Simulation summary

We ran TASK on r2SCAN geometries on GaP:Mg (F-43m, N_Mg = 3.9×10²⁰ cm⁻³, 1.56% of Ga sites) (periodic charge-neutral doping, pristine r2SCAN lattice constants, SOC not included) (remark: not checked against measurements) and found that its VBM position above EF in the charged, jellium-compensated undoped cell with the same hole count is 0.145 eV.
We ran r2SCAN+rVV10//rev-vdW-DF2 on SiH3SiHSiH3 adsorbed on Co/Si-terminated CoSi(100) precovered with 4.3 PF3 per nm² (1.17 nm² cell) (remark: the same calculation in rev-vdW-DF2 missed its lab check on clean surfaces; an adsorbate has partly split; the slab's lower magnetic state isn't used) and found that its formation energy with SiH4(g) and H2(g) as reference states is -1.00 eV and its weakening of adsorption relative to the clean surface (positive if weaker) is 2.95 eV.
We ran LAK with a full core hole on r2SCAN geometries on an O atom (neighbours Ga at 1.79 Å (which has 4 O), Ga at 1.86 Å (5 O), Ga at 1.95 Å (5 O)) in non-crystalline Ga2O3 (pristine, quenched model 8, 1 eV broadening, energies calibrated against the measured ZnO peak) (remark: such values missed their lab check; a learned potential made the glass) and found that its O K-edge absorption onset at a cross section of 0.25 Mb is 532.87 eV, its O K-edge XAS centroid (528–548 eV) is 538.98 eV, its 1st peak energy in O K-XANES (of 3 peaks) is 534.5 eV, its O K-edge XAS peak position (peak 2 of 3) is 536.2 eV and its photon energy at the 3rd of 3 O K-edge absorption maxima is 540.5 eV.
We ran harmonic transition-state theory on r2SCAN+rVV10//rev-vdW-DF2 on the Langmuir–Hinshelwood step cyclo[C(CO)CHCHCHCH](a) + O(a) → cyclo[C(CO)CCHCHCH](a) + OH(a) over Pt(111) (remark: the same calculation in rev-vdW-DF2 missed its lab check on barriers) and found that its log10 of the site-normalized forward rate constant in s⁻¹ at unit coverages, 200 °C is -2.6, its log10 of the site-normalized forward rate constant in s⁻¹ at unit coverages, 300 °C is 0.3, its log10 of the site-normalized forward rate constant in s⁻¹ at unit coverages, 400 °C is 2.3 and its log10 of the reverse rate constant in s⁻¹ at 300 °C, per site at unit coverages is 5.6.